First-principles data

compound & system & method & remark & segregation energy at the most favorable segregation site, referenced to the lowest-energy bulk Al site (negative means segregation is favorable) [eV] \\
\hline
Mg segregated to the Σ11 (113)[1$\bar{1}$0] symmetric tilt GB in face-centred cubic Al & 1.08 solute atoms per nm² & r²SCAN & this method missed its lab check & -0.13 \\